DFT results

With r2SCAN+rVV10, we obtain for KCu3Te2 (space group C2/m, #12) a net spin moment of 0.0 μ_B/atom.